Simulation summary

Calculations on the exit-channel complex of the protolysis RuH(O)F3(g) + H2(g) → RuH2(O)F2(g) + HF(g) (singlet) with ωB97X-D3(BJ) yield a total Hirshfeld charge on the first reactant's atoms of -0.17 e.

With PBEsol, we obtain for Cr segregated to the coincidence interface between Ru(0001) and Si-terminated 3C-SiC(111) (one solute atom per 0.76 nm², matched at 4:3 surface cells, rotated by 30°, SiC strained by 1.4% and 1.4%) (remark: not checked against measurements; an idealized interface, with no sites tried inside the SiC) a segregation energy from a substitutional site in bulk Ru (negative if bound) (most stable site) of 0.00 eV.

Calculations on a shorted capacitor of polar (Pca21) Hf0.5Zr0.5O2 (001) between RuAl(110) electrodes (8 cation planes thick, ordered alloy, CsCl-type RuAl strained to fit the film, abrupt single-domain model, polarization counted from cubic fluorite, with 1/2 O removed and 1/2 F added for each outermost cation at its top interface, at the bottom electrode) with TASK on r²SCAN+rVV10 geometries (remark: the same calculation in r2SCAN+rVV10 missed its lab check; includes any change in the interface's bonding) yield a change in the electron barrier on polarization switching (pointing away from the electrode minus toward it) of 0.01 eV.

Calculations on the aqueous cleavage of the Si-Si bond of SiF2-Si on an edge of a ten-atom cage cut from silicon and capped with H, as on a (100) face (a cluster model of silicon) by NH2O⁻ (3 further explicit waters, etchant at 1 mol/L, associative path) with ωB97M-V/SMD//B3LYP-D4 (remark: this method missed its lab check) yield a Gibbs energy of the product complex relative to the separated reactants (25 °C) of -149.7 kJ/mol.

With r2SCAN, we obtain for Mg-site Er in normal spinel MgAl2O4 a unpaired electrons outside 4f shells (charge +1) of 0.0 and a unpaired electrons outside 4f shells (charge 0) of 1.

Calculations on Co at an interstitial site in hafnon (HfSiO4) with DD-RSH-CAM yield a distance from the Co atom to its nearest neighbour, O (charge +4) of 1.90 Å, a distance from the Co atom to its nearest neighbour, O (charge +3) of 1.90 Å, a distance from the Co atom to its nearest neighbour, O (charge +2) of 1.93 Å, a distance from the Co atom to its nearest neighbour, O (charge +1) of 1.97 Å, a distance from the Co atom to its nearest neighbour, O (charge 0) of 1.96 Å and a distance from the Co atom to its nearest neighbour, O (charge -2) of 2.04 Å.

With HSE06 ΔSCF on r²SCAN+rVV10 geometries, we obtain for a surface Zr atom (bonded to 6 O, and to Cl of the adsorbate; 1.2 Å below the adsorbate-free surface's top heavy atom) beside the adsorbed product of the step O-H* + TaCl5 → O-TaCl4* + HCl on hydroxylated monoclinic ZrO2 (-111) facet with 4.5 μ-OH groups per nm² (coverage 0.75 per nm²) (remark: its lab check passed, but had no case like this; its calibration, in a metal, may not carry over; the product may have lower forms; less sure for a transition metal in a compound) a core-level Zr 3d5/2 binding energy (from the vacuum level of the adsorbate-free surface, calibrated to one measured line) of 186.47 eV.

Calculations on the mean spectrum of 8 random O atoms in amorphous indium-gallium oxide (3:1 In:Ga) (defect-free, quenched sample 6, 1 eV broadening, energy scale calibrated to ZnO's measured peak) with r²SCAN with half a core hole (remark: such values missed their lab check; a learned potential made the glass) yield an onset of the O K-edge absorption (where the cross-section reaches 0.25 Mb) of 531.60 eV, a centroid of the O K-edge absorption (over 528 to 548 eV) of 538.67 eV, a peak energy of the O K-edge absorption (1st of 2 peaks) of 533.7 eV and a peak energy of the O K-edge absorption (2nd of 2 peaks) of 537.5 eV.

Calculations on the Cu(111)/double-layer graphene coincidence interface containing Ti (one solute atom per 0.66 nm², matched at 12:13 surface cells, rotated by 16.1°, graphene strained by -1.5% and -1.5%) with rev-vdW-DF2 (remark: the same calculation in r2SCAN missed its lab check; an idealized interface, with no sites tried inside the graphene) yield a Rice-Wang change in the work of separation per solute atom (negative if embrittling) (solute on the graphene fracture surface) of 3.61 eV.

With r²SCAN+rVV10, we obtain for WF6 on chlorinated α-Al2O3(0001) (5.1 nm⁻² terminal Cl, 5.1 nm⁻² bridging OH) (coverage 0.73 per nm², intact) (remark: not checked against measurements; at best metastable, as a reacted form is lower in r2SCAN+rVV10) an adsorption energy (negative if bound) of -0.26 eV.

Calculations on the dissociation of adsorbed CH4 into adsorbed CH3 and adsorbed H on the Al-terminated (110) surface of Al3Ti precovered with 8.6 CH3 per nm² (1.4 nm² cell) with rev-vdW-DF2 (remark: this method missed its lab check on clean surfaces' barriers; the layer has a lower arrangement that the search missed; the surface itself rearranges; counts from the reactant's rearranged layer; the top may be too high, as its layer is in a higher form than the reactant's; the layer is metastable) yield an energy of the transition state relative to the gas-phase reactant of 2.61 eV and an energy of the transition state less that on the clean surface, both relative to the gas of 1.07 eV.

With rev-vdW-DF2, we obtain for an ordered monolayer of the amine C12H27N (R-NH2 → RNH2*, R = dodecyl) on pristine (110) surface of rutile GeO2 (4.2 molecules per nm², 3 per cell) (remark: sensitive to the slab's thickness; not every molecule is bonded to the surface) a number of gauche bonds in the tails of 0 per cell, a mean number of bonds to the surface of 0.67 per molecule and a mean bond length from the molecule's N to the surface's Ge of 2.08 Å.

With RPBE//rev-vdW-DF2, we obtain for CH3CH2I adsorbed on the Mo(110) surface with 2.3 preadsorbed Cp ligands per nm² (1.75 nm² cell) (remark: the same calculation in rev-vdW-DF2 missed its lab check on clean surfaces; the clean surface's cell may differ in width) a change in adsorption energy from the clean surface (positive if weaker) of 0.34 eV.

Calculations on the band of the Si-N stretch of NH2 bonded to Hf and Si (one mode per cell) at the reacting site before the step N-Hf(NH2)(NEtMe)2* + NH3 → N-Hf(NH2)2(NEtMe)* + HNEtMe (earlier: Hf(NEtMe)4 binds at N-H and loses NEtMe as HNEtMe, then NH3 replaces the grafted group's NEtMe with NH2, releasing HNEtMe) on β-Si3N4(0001) functionalized with NH2 at 6.0/nm² and NH at 6.0/nm² (1.5 nm² cell) with r²SCAN+rVV10 yield a mean length of the stretching bonds of 1.757 Å and a Cartesian force constant between the bond's two atoms (along the bond) of 17.2 eV/Å².

With HSE06 on r²SCAN geometries, we obtain for a hydroxyl's H at interstitial H (charge -1; with two electrons trapped on metals) in amorphous indium gallium zinc oxide with an atomic ratio of In:Ga:Zn = 5:1:6 (remark: such values missed their lab check, which had only other elements; a learned potential made the glass; most sites may ionize in a larger cell; some sites aren't minima in HSE06; most sites include a lasting rearrangement of the glass; most sites are probably less stable than at charge +1) a size of the quadrupole coupling C_Q of ²H (mean over the 8 sites where its O is bonded to 1 In and 1 Zn) of 0.249 MHz and a size of the quadrupole coupling C_Q of ²H (mean over the 7 sites where its O is bonded to 1 In and 2 Zn) of 0.251 MHz.

With B3LYP-D4/C-PCM, we obtain for the transition state in the aqueous oxidation of the Si-H bond of Si-H at a corner of a ten-atom cage cut from silicon and capped with H, as on a (111) face (a cluster model of silicon) by H2O2 with HCl (3 further explicit waters, etchant at 1 mol/L, its parts already together, one-step oxidation; at this point: Si-O forms, H-O forms, Si-H breaks, O-O breaks and 2 H transfers) a Si-H distance (bond to the leaving group) of 1.575 Å, a magnitude of the imaginary frequency of 783 cm-1, a Si-O distance (forming bond) of 2.972 Å and an angle between the forming bond and the bond to the leaving group of 7 degrees.

With r²SCAN+rVV10, we obtain for the band of the bend of OH bonded to Hf and Si (the higher in wavenumber of 2 such; one mode per cell) at the reacting site before the step Hf-O-H* + SiMe3(NMe2) → Hf-O-SiMe3* + HNMe2 (earlier: HfCl4 binds at O-H and loses Cl as HCl, then H2O replaces the grafted group's Cl with OH, releasing HCl (three times)) on alpha-cristobalite SiO2 (101) surface carrying 4.9 × 10¹⁴ single silanols/cm² (1.6 nm² cell) (remark: such values missed their lab check in r2SCAN+rVV10) a harmonic wavenumber of 1005 cm-1.

With PBEsol on HSE06 geometries, we obtain for O-site S in B4 ZnO (charge +1, spin 1/2, about C1 symmetry, nucleus: Zn with 3 O at 1.95 to 1.96 Å and 1 S at 2.26 Å, 2.26 Å from the atom with the most spin) (remark: this charge is never the stable one; not fully relaxed; probably depends on the cell's size; sensitive to the k-mesh; the isotropic part lacks core polarization) an isotropic ⁶⁷Zn hyperfine coupling a of -3.92 MHz and an axial ⁶⁷Zn hyperfine coupling b (A∥ = a + 2b) of -0.84 MHz.

Calculations on a Cl atom (bonded to Ta of the surface; accepting an H bond from O) of reacted HCl (split into Cl (on Ta) and H (on O)) on amorphous Ta2O5 with 4.7 OH per nm² (coverage 0.79 per nm²) with r²SCAN+rVV10 (remark: one small patch, and a learned potential made the glass; the surface is metastable, as it has a lower form; other products may be lower) yield a bond length Cl-Ta (to the surface) of 2.52 Å, a hydrogen-bond length from H to its acceptor (accepted from O) of 2.24 Å and a height above the adsorbate-free surface's top heavy atom of -0.7 Å.

With r2SCAN, we obtain for F-43m BP with [O_P] = 1.3×10²¹ cm⁻³ (3.12% of P sites) (periodic array of neutral dopants, at the undoped r2SCAN lattice, site symmetry 3m, no spin-orbit coupling) (remark: not checked against measurements) a shift on doping of the lowest level into which the valence band edge splits (majority spin) of -0.238 eV, a spectral weight of the lowest level into which the valence band edge splits (majority spin) of 18 %, a shift on doping of the second-lowest level into which the valence band edge splits (majority spin) of -0.127 eV, a spectral weight of the second-lowest level into which the valence band edge splits (majority spin) of 62 %, a shift on doping of the third-lowest level into which the valence band edge splits (majority spin) of 0.343 eV and a spectral weight of the third-lowest level into which the valence band edge splits (majority spin) of 13 %.

Calculations on the reaction Ni(CH2CHCH2)2* → Ni(CH2CHCH2)* + CH2CHCH2* on Al/Ni-terminated NiAl(110) precovered with 12.8 Al per nm² (0.94 nm² cell) with rev-vdW-DF2 (remark: this method missed its lab check on clean surfaces' barriers; the surface itself rearranges) yield an activation barrier from the adsorbed reactant of 0.04 eV and an energy of the transition state relative to the gas-phase reactant of -1.95 eV.

Calculations on interstitial H near the interface of amorphous Al2O3 on SnO(001) (0.4 Å into the amorphous Al2O3 from interface 1, bonded to 1 O at charge +1, bonded to 1 Sn at charge -1, Fermi level at the VBM of SnO, against H2 molecules) with HSE06+D3(BJ) (remark: one site in one model; its depth differs with its charge; not checked against measurements) yield a formation energy (charge -1) of 1.17 eV.

With r²SCAN molecular dynamics, we obtain for the recoil ejection of Si from the surface of H-capped Si0.5Ge0.5(100)-(2×1) surface (one H per dimer atom) in which 6.5 H per nm² have been exchanged for F (kick along the outward normal to the Si atom and not to its ligands, which has 3 Si-F and 1 Si-Ge bonds to the surface or its ligands and lies 0.98 Å below the highest atom, 1.22 nm² cell at 0 K) (remark: not checked against measurements) an outward kinetic energy left to the SiF3 once it has escaped (estimated after a recoil of 5.487 eV) of 0.92 eV, an outward kinetic energy left to the SiF3 once it has escaped (estimated after a recoil of 5.665 eV) of 1.18 eV, an outward kinetic energy left to the SiF3 once it has escaped (estimated after a recoil of 7.314 eV) of 1.90 eV and an outward kinetic energy left to the SiF3 once it has escaped (estimated after a recoil of 12.19 eV) of 2.82 eV.

Calculations on one Ar atom in a-Si:H (10% H, H12Si108 cell) (at one cell's bottleneck, in a ring of 11 Si atoms, centred 2.18 Å from the nearest atom of the undisturbed glass, closest contact Ar to Si 2.61 Å) with r²SCAN+rVV10 (remark: a learned potential made the glass) yield a length of the hop over the barrier of 3.3 Å, a largest net move of an atom of the glass in the hop over the barrier of 0.5 Å, a barrier of that single hop from its shallower side (at coarser settings) of 0.62 eV and a barrier of that single hop from its deeper side (at coarser settings) of 2.77 eV.

Calculations on Bi at a substitutional site next to Pt at a substitutional site in c-Si (charge 0, spin 1/2, about Cs symmetry, nucleus: Si with 4 Si at 2.35 to 2.36 Å, 3.47 Å from the atom with the most spin) with PBEsol on HSE06 geometries (remark: the ground state is unsure; the isotropic part lacks core polarization) yield an isotropic ²⁹Si hyperfine coupling a of -15.2 MHz and an axial ²⁹Si hyperfine coupling b (A∥ = a + 2b) of -2.46 MHz.

With HSE06, we obtain for Ga_Si near the Si3N4/GaN heterointerface on the polar faces (5.0 Å into the amorphous Si3N4 from interface 2, the N face, (000-1), of GaN against Si3N4, at a site bonded to 4 N) (remark: one site in one model) a net spin moment (charge state -1) of 0.00 μB, a length of the Ga atom's shortest bond, to N (charge state -1) of 1.872 Å and an intrinsic atomic orbital (IAO) charge of the Ga atom (charge state -1) of 0.94 e.

With HSE06, we obtain for a Ga atom (bonded to 3 N at 1.95 to 2.07 Å and 1 Si at 2.40 Å; 1.8 Å from the defect's centre; 0.6 Å into the Al0.25Ga0.75N from the interface at the metal face (0001) of Al0.25Ga0.75N) at an N vacancy (charge -1; 1.2 Å into the amorphous Si3N4 from the interface at the metal face (0001) of Al0.25Ga0.75N) in a stack of Al0.25Ga0.75N/Si3N4 heterostructure formed on the polar surfaces of Al0.25Ga0.75N (remark: one small model of the interface) an intrinsic-atomic-orbital (IAO) charge of Ga (ground state) of 0.55 e.

With ωB97M-V without VV10//ωB97X-D3(BJ), we obtain for gaseous LaCl3(py) (name: trichloro(pyridine)lanthanum) a dipole moment of 7.76 D.

With HSE06 on r²SCAN geometries, we obtain for a Zn atom (bonded to 4 O at 1.95 to 2.05 Å) in amorphous indium-zinc oxide (1:5 In:Zn) (defect-free, quenched sample 6) (remark: such values missed their lab check; a learned potential made the glass) a quadrupole coupling C_Q of ⁶⁷Zn of 15.7 MHz.

With HSE06, we obtain for Ga-site Fe next to Ga-site Sc in wurtzite GaN (charge 0, spin 5/2, about C1 symmetry, nucleus: Ga with 4 N at 1.94 to 1.95 Å, 3.21 Å from the atom with the most spin) a net spin on the atom (in its Voronoi cell) of 0.009 electrons, a net s spin on the atom (in its PAW sphere) of 0.002 electrons, a net p spin on the atom (in its PAW sphere) of 0.005 electrons and a net d spin on the atom (in its PAW sphere) of 0.003 electrons.

With RPBE on rescaled r²SCAN geometries, we obtain for a free-standing 1.19 nm diameter [0001] nanowire of Ni2Al3 in P-3m1 (40 atoms per repeat, as Al24Ni16) (remark: this method missed its lab check on elements' work functions) a work function of 4.41 eV.

Calculations on dissociation of adsorbed SiH3CH3 into SiH2CH3* and H* on Si-terminated WSi2(112) (tetragonal phase) bearing 4.8 CH3 per nm² (1.24 nm² cell) with optB88-vdW//rev-vdW-DF2 (remark: the same calculation in rev-vdW-DF2 missed its lab check on clean surfaces' barriers; the surface itself rearranges; the layer rearranges into a higher form than its reference, and a lower one may exist; the barrier may be too low, as DFT didn't follow the whole path; DFT didn't follow the whole path; it binds differently on the clean surface) yield an energy of the transition state less that on the clean surface, both relative to the gas of 0.55 eV.